crystal  space group  case  theory  remark  surface energy [J m⁻²]  lab value
TaVP2(100)  Imm2  4.8 Å film  DFT (PBEsol)  -  3.0  -
In5P2As2Sb(100)  Imm2  4.4 Å film  DFT (PBE)  -  0.4  -
Pt2Si3(0001)  P63/mmc  6.0 Å film  DFT (PBE)  doubtful: it includes the strain energy of another functional's geometry  1.2  -
hexagonal Pt2Si(10-10)  -  5.6 Å film  PET-OMat-S (machine-learned potential)  -  1.5  -
IrCu5(100)  C2/m  6.3 Å film  DFT (PBE)  doubtful: it includes the strain energy of another functional's geometry  1.4  -
ordered In0.5Al0.5Sb(11-20)  R3m  9.0 Å film  PET-MAD-S 1.6 (machine-learned potential)  -  0.5  -
Y2GaAlN4(010)  Cm  8.7 Å film  PET-OMat-S+D3(BJ) (machine-learned potential)  -  1.0  -
low quartz (SiO2)  -  (0001)-oriented surface, 12.7 Å film  PW91  doubtful: it includes the strain energy of another functional's geometry  2.2  SiO2 (quartz, P3121): mean surface energy 0.78 J/m² (powder)